Simulation summary

Formula	Space group	System	Method	Remark	Result
ordered Zr0.4Ti0.6N	R-3m	-2% axial strain in the [1-100] direction	DFT (PBE)	-	DOS near EF (about ±0.2 eV) 0.410 states/eV per atom; total energy per atom referenced to zero strain 4.997 meV atom⁻¹; uniaxial stress σ (positive in tension) -7.525 GPa
ordered Sn0.4Si0.6	R-3m	with the lattice vectors of Ge2Si3	DFT (PBEsol)	-	DOS near EF (about ±0.2 eV) 0.148 states/eV per atom
ScTiC2	R-3m	-1% uniaxial strain along [0001]	DFT (PBE)	-	DOS near EF (about ±0.2 eV) 0.452 states/eV per atom; avg. Fermi velocity vF 5.520 10⁵ m/s; total energy per atom referenced to zero strain 0.922 meV atom⁻¹; uniaxial stress σ (positive in tension) -2.522 GPa
MnP-type NiSi	Pnma	+2% biaxial strain in the (001) plane	DFT (PBE)	-	DOS near EF (about ±0.2 eV) 0.262 states/eV per atom; total energy per atom referenced to zero strain 9.039 meV atom⁻¹; mean biaxial stress (tension positive) 5.619 GPa
CsCuN2V	P-4m2	-	r2SCAN meta-GGA	-	DOS near EF (about ±0.2 eV) 0.322 states/eV per atom; spin polarization near EF 78.14 %
CoFe2Ni	I-4m2	uniaxial strain ∥ [110]: +2.4%, transverse dimensions constant	DFT (PBEsol)	-	DOS near EF (about ±0.2 eV) 0.869 states/eV per atom; avg. Fermi velocity vF 2.873 10⁵ m/s; spin polarization near EF -53.30 %; maximum atom-resolved spin moment 2.579 Bohr magnetons; total energy per atom referenced to zero strain 6.339 meV atom⁻¹; uniaxial stress σ (positive in tension) 8.098 GPa
MoTaW2	Pmmm	-	DFT (PBE)	-	DOS near EF (about ±0.2 eV) 0.407 states/eV per atom; avg. Fermi velocity vF 7.624 10⁵ m/s
O6PbRuSr2	I4/m	-	LDA (VWN)	-	DOS near EF (about ±0.2 eV) 0.317 states/eV per atom; spin polarization near EF -80.55 %; maximum atom-resolved spin moment 1.330 Bohr magnetons
C4Si2TaW	P3m1	biaxially strained by -2.4% in the (0001) plane	DFT (PBE)	-	DOS near EF (about ±0.2 eV) 0.437 states/eV per atom; total energy per atom referenced to zero strain 18.36 meV atom⁻¹; mean biaxial stress (tension positive) -10.30 GPa
B6La	Pm-3m	at 4 GPa	DFT-LDA	-	DOS near EF (about ±0.2 eV) 0.131 states/eV per atom
RuCoAl2	P4/mmm	-	DFT (PBEsol)	-	DOS near EF (about ±0.2 eV) 0.588 states/eV per atom; avg. Fermi velocity vF 3.834 10⁵ m/s; G_VRH 117.4 GPa; aggregate Young's modulus Y (VRH) 295.4 GPa; C11 321.0 GPa; C12 135.8 GPa
C2Si3	R3m	with the lattice vectors of Ge3C2	DFT-LDA	doubtful	DOS near EF (about ±0.2 eV) 0.248 states/eV per atom
WTiO4	Cmmm	+3% shear strain between [010] and [100]	DFT (PBEsol)	-	DOS near EF (about ±0.2 eV) 0.585 states/eV per atom; total energy per atom referenced to zero strain 1.403 meV atom⁻¹; shear stress 1.401 GPa
CaNi2Si2	I4/mmm	-	DFT (PBEsol)	-	DOS near EF (about ±0.2 eV) 0.578 states/eV per atom; directionally averaged bare plasma frequency 5.457 eV; intraband plasma frequency ωp (E ∥ ab) 5.457 eV; intraband plasma frequency ωp (E ∥ c) 5.458 eV; direction-averaged ρλ 9.342 10⁻¹⁶ Ω m²; ρλ figure of merit for basal-plane transport 8.718 10⁻¹⁶ Ω m²
HfSi3C2Ge2	Amm2	at 10 GPa	DFT-LDA	-	DOS near EF (about ±0.2 eV) 0.188 states/eV per atom
AlHgO2	R-3m	-	rSCAN	-	DOS near EF (about ±0.2 eV) 0.358 states/eV per atom; avg. Fermi velocity vF 3.693 10⁵ m/s
BiFe2O6Ti	R3	biaxially strained by -3% in the (11-20) plane	SCAN	-	DOS near EF (about ±0.2 eV) 0.538 states/eV per atom; spin polarization near EF 0.15 %; maximum atom-resolved spin moment 3.830 Bohr magnetons
Ge3NbSi3Ta2	C2	+1.5% axial strain in the [100] direction	DFT (PBEsol)	-	DOS near EF (about ±0.2 eV) 0.364 states/eV per atom; total energy per atom referenced to zero strain 2.988 meV atom⁻¹; uniaxial stress σ (positive in tension) 4.384 GPa
RhCo	P-6m2	-1.2% biaxial strain in the (10-10) plane	rSCAN	-	DOS near EF (about ±0.2 eV) 0.775 states/eV per atom; avg. Fermi velocity vF 4.609 10⁵ m/s; spin polarization near EF -46.69 %; maximum atom-resolved spin moment 2.072 Bohr magnetons
Ge2Pb3Si	P3m1	-	AM05	-	DOS near EF (about ±0.2 eV) 0.155 states/eV per atom
N2NbV	P3m1	-	PBE+SOC	-	DOS near EF (about ±0.2 eV) 0.554 states/eV per atom; avg. Fermi velocity vF 2.659 10⁵ m/s
CNZr2	P4/mmm	-1.5% axial strain in the [001] direction	DFT (PBE)	-	DOS near EF (about ±0.2 eV) 0.247 states/eV per atom; avg. Fermi velocity vF 8.080 10⁵ m/s; total energy per atom referenced to zero strain 4.260 meV atom⁻¹; uniaxial stress σ (positive in tension) -7.496 GPa
NiRuSi4	R-3m	at 4.5 GPa	DFT (PBEsol)	-	DOS near EF (about ±0.2 eV) 0.338 states/eV per atom
NbSeTe	-	sheet, on the lattice of ReSeTe	DFT (PBEsol)	-	DOS near EF (about ±0.2 eV) 0.683 states/eV per atom